Computed values

With MACE-MPA-0+D3(BJ) (machine-learned potential), we obtain for ordered LaTa0.5Nb0.5O4 [P2] (+0.5% uniaxial strain along [001]) an atomic volume of 14 A^3/atom.
With PET-OMAD-S (machine-learned potential), we obtain for Ta4MoC5 [C2/m] an atomic volume of 11 A^3/atom.
Calculations on ordered Zr0.5Ti0.5O2 [R-3m] with LDA yield an atomic volume of 10 A^3/atom.
With PBE, we obtain for Pt2Ge [P63/mmc] (at 15 GPa) an atomic volume of 15 A^3/atom.